r2SCAN+rVV10 with HSE06 band edges predicts that Vac_Ba in Ba3As14 (#14) (Wyckoff position 4e at (0.18, 0.16, 0.37)) (remark: further charges may be stable) has a PL FWHM (300 K, electron capture, initial charge +2) of 0.28 eV.

r2SCAN with HSE06 band edges gives N_S in SnAg2GeS4 (#31) (at (0, 0.66, 0.61), Wyckoff 2a) a PL FWHM (300 K, electron capture, initial charge 0) of 0.34 eV.

r2SCAN+rVV10 with HSE06 band edges predicts that Ge_As in Ba3Si2As4 (#15) (Wyckoff site 8f, x = 0.25, y = 0.2, z = 0.29) has a PL band width W(300 K) for hole capture by the -1 state of 0.27 eV.

r2SCAN with HSE06 band edges gives Mg on Ga's site in monoclinic GaAlO3 (C2/m) (remark: further charges may be stable) a PL FWHM (300 K, electron capture, initial charge 0) of 0.75 eV.